Simulation summary

1. bare monoclinic HfO2(-111), N atom (in C4H10N; bonded to H and C, and to Hf of the surface) of reacted SiH2(NHtBu)2 (split into C4H12NSi (on Hf and O) and C4H10N (on Hf)), coverage 0.76 per nm²: r2SCAN+rVV10 (remark: other products may be lower) bond length N-H 1.02 Å, bond length N-C 1.47 Å, bond length N-Hf (to the surface) 2.09 Å, height above the adsorbate-free surface's top heavy atom 0.8 Å
2. β-Si3N4(0001) surface with 6.0 NH2 and 6.0 NH groups per nm², surface N atom (bonded to 2 H, and to Si of the adsorbate; accepting an H bond from N, donating an H bond to N; 1.0 Å above the adsorbate-free surface's top heavy atom) beside reacted SiF2 (turned into F2H2NSi (with NH2 from the slab, on Si)), adsorbed at an areal density of 0.67/nm²: r2SCAN+rVV10 (remark: other products may be lower) bond length N-H 1.01 Å, bond length N-Si (to the adsorbate) 1.70 Å, hydrogen-bond length from H to its acceptor (accepted from N) 2.32 Å, hydrogen-bond length from H to its acceptor (donated to N) 2.36 Å
3. pristine Ru(0001), N atom (bonded to 2 H and N, and to Ru of the surface; one of 2 alike) of intact adsorbed N2H4, adsorbed at an areal density of 0.99/nm²: r2SCAN+rVV10 bond length N-H 1.02 Å, bond length N-N 1.47 Å, bond length N-Ru (to the surface) 2.19 Å, height above the adsorbate-free surface's top heavy atom 2.1 Å
4. α-cristobalite SiO2(101) slab with single (Q3) silanols at a coverage of 4.9 nm⁻², N atom (in a molecule with no bond to the surface; bonded to 2 H and C; accepting an H bond from O, donating an H bond to O) of intact adsorbed BuNH2, adsorbed at an areal density of 0.61/nm²: r2SCAN+rVV10 bond length N-H 1.02 Å, bond length N-C 1.48 Å, hydrogen-bond length from H to its acceptor (accepted from O) 1.50 Å, hydrogen-bond length from H to its acceptor (donated to O) 2.24 Å, height above the adsorbate-free surface's top heavy atom 1.4 Å
5. bare Ir(111), N atom (in C4H13NSi2; bonded to H and 2 Si, and to Ir of the surface) of reacted SiMe3(NHSiMe3) (split into C4H13NSi2 (on Ir) and 2 × CH3 (on Ir)), coverage 0.98 per nm²: r2SCAN+rVV10 (remark: other products may be lower) bond length N-H 1.02 Å, bond length N-Si 1.79 Å, bond length N-Ir (to the surface) 2.16 Å, height above the adsorbate-free surface's top heavy atom 2.2 Å
6. uncovered (111) face of CoSi2 with a terminal silicon–cobalt–silicon trilayer, N atom (bonded to H, C and Si) of intact adsorbed SiH2(NHtBu)2, adsorbed at an areal density of 0.91/nm²: r2SCAN+rVV10 (remark: at best metastable, as a reacted form is lower) bond length N-H 1.02 Å, bond length N-C 1.49 Å, bond length N-Si 1.70 Å, height above the adsorbate-free surface's top heavy atom 3.1 Å
7. pristine AlN (10-10) facet, N atom (bonded to H and 2 C, and to Al of the surface; donating an H bond to N) of intact adsorbed HNMe2, adsorbed at an areal density of 1.08/nm²: r2SCAN+rVV10 bond length N-H 1.05 Å, bond length N-C 1.47 Å, bond length N-Al (to the surface) 1.99 Å, hydrogen-bond length from H to its acceptor (donated to N) 1.91 Å, height above the adsorbate-free surface's top heavy atom 1.8 Å
8. pristine TiN (100) facet, N atom (bonded to H, C and N; donating an H bond to N) of intact adsorbed 1,2,4-triazole, adsorbed at an areal density of 0.86/nm²: r2SCAN+rVV10 bond length N-H 1.02 Å, bond length N-C 1.34 Å, bond length N-N 1.35 Å, hydrogen-bond length from H to its acceptor (donated to N) 2.13 Å, height above the adsorbate-free surface's top heavy atom 2.8 Å
9. bare α-Al2O3(0001), N atom (bonded to 2 H and N, and to Al of the surface) of intact adsorbed N2H4, coverage 0.73 per nm²: r2SCAN+rVV10 bond length N-H 1.02 Å, bond length N-N 1.48 Å, bond length N-Al (to the surface) 1.96 Å, height above the adsorbate-free surface's top heavy atom 2.2 Å
10. bare C54-TiSi2(001), N atom (bonded to 2 H and N) of intact adsorbed N2H4, coverage 0.64 per nm²: r2SCAN+rVV10 (remark: the thin slab distorts; the surface is metastable, as it has a lower form) bond length N-H 1.02 Å, bond length N-N 1.47 Å, height above the adsorbate-free surface's top heavy atom 3.0 Å
11. pristine Mo(110), N atom (bonded to H and 2 C, and to Mo of the surface) of intact adsorbed HNMe2, adsorbed at an areal density of 0.89/nm²: r2SCAN+rVV10 bond length N-H 1.02 Å, shortest bond length N-C 1.47 Å, longest bond length N-C 1.48 Å, bond length N-Mo (to the surface) 2.32 Å, height above the adsorbate-free surface's top heavy atom 2.5 Å
12. 4H-SiC(0001) with each outermost Si capped by one OH, N atom (in C8H25HfN4; bonded to H, 2 C and Hf; donating 2 H bonds to O) of reacted Hf(NMe2)4 (turned into C8H25HfN4 (with H from the slab, on O)), adsorbed at an areal density of 1.02/nm²: r2SCAN+rVV10 (remark: an idealized termination; other products may be lower) bond length N-H 1.02 Å, shortest bond length N-C 1.47 Å, longest bond length N-C 1.48 Å, bond length N-Hf 2.28 Å, shortest hydrogen-bond length from H to its acceptor (donated to O) 2.04 Å, height above the adsorbate-free surface's top heavy atom 2.2 Å
13. bare NiAl(110), N atom (bonded to H and 2 C, and to Al of the surface) of intact adsorbed HNEtMe, coverage 1.08 per nm²: r2SCAN+rVV10 bond length N-H 1.02 Å, bond length N-C 1.48 Å, bond length N-Al (to the surface) 2.11 Å, height above the adsorbate-free surface's top heavy atom 2.3 Å
14. bare Al(111), N atom (bonded to 2 H, and to 2 Al of the surface) of intact adsorbed NH2, coverage 0.91 per nm²: r2SCAN+rVV10 bond length N-H 1.02 Å, bond length N-Al (to the surface) 2.00 Å, height above the adsorbate-free surface's top heavy atom 1.7 Å
15. Si(100)-(2×1) with every dimer capped by one NH2 and one H, the NH2 groups aligned on one side of the row, surface N atom (bonded to 2 H and Si, and to Mo of the adsorbate; 0.1 Å above the adsorbate-free surface's top heavy atom; one of 2 alike) beside reacted MoO2Cl2 (split into Cl2MoO (on N) and O (on Si)), adsorbed at an areal density of 0.85/nm²: r2SCAN+rVV10 (remark: other products may be lower) bond length N-H 1.02 Å, bond length N-Si 1.80 Å, bond length N-Mo (to the adsorbate) 2.36 Å